DFT results

| Crystal | Case | Method | Remark | Fermi energy relative to the Si VBM at which charge states +1 and 0 are equally stable [eV] |
|---|---|---|---|---|
| regular Si-Si bond site with nitrogen added near the interface between SiO2 and a (001)-oriented Si substrate (model 3) | 1.6 Å deep in Si, measured from interface 1 | HSE | one site in one model; one charge is only metastable; the defect moves or rebonds away from this site; its rebonding leaves an atom further out short of a bond; this method missed its lab check | 1.29 |